First-principles data

Task: estimate the r2SCAN ΔSCF on r2SCAN+rVV10 geometries result for a Xe atom (no bond to the surface) of reacted XeF2 (split into Xe (with no bond to the surface) and 2 × F (on Si)) on Si(111), with one Cl on each top Si atom (coverage 0.87 per nm²) (remark: not checked against measurements; other products may be lower).
Answer: XPS chemical shift of Xe 3d5/2 vs. Xe bonded to 2 F in XeF2(g) -4.51 eV, Xe 3d5/2 BE shift, initial-state part (reference: Xe bonded to 2 F in gas-phase XeF2) -3.52 eV and final-state contribution to the Xe 3d5/2 core-level shift relative to Xe bonded to 2 F in gas-phase XeF2 -0.99 eV